First-principles data

Task: estimate the r2SCAN+rVV10 result for a surface Si atom (bonded to 3 Si, and to Co of the adsorbate; 0.2 Å below the adsorbate-free surface's top heavy atom) beside intact adsorbed CoCp(CO)2 on bare Si(100) p(2×2) surface with tilted dimers (coverage 0.85 per nm²) (remark: partly dissociated, with a bond stretched by over 18%).
Answer: shortest Si–Si bond length 2.36 Å, largest bonded Si–Si distance 2.37 Å and bond length between surface Si and adsorbate Co 2.32 Å

Q: What does r2SCAN+rVV10 give for a surface Si atom (bonded to 2 Si and 4 Ti, and to 2 Si of the adsorbate; 0.1 Å above the adsorbate-free surface's top heavy atom) beside intact adsorbed Si2H6 on clean C54 TiSi2(001) surface (coverage 0.64 per nm²) (remark: the thin slab distorts; the surface is metastable, as it has a lower form; partly dissociated, with a bond stretched by over 18%; at best metastable, as a reacted form is lower)?
A: The shortest Si–Si bond length is 2.52 Å, the largest bonded Si–Si distance is 2.60 Å, the smallest bond length d(Si–Ti) is 2.58 Å, the length of the longest silicon–titanium bond is 2.86 Å, the shortest bond length Si-Si (to the adsorbate) is 2.39 Å and the longest bond length Si-Si (to the adsorbate) is 2.42 Å.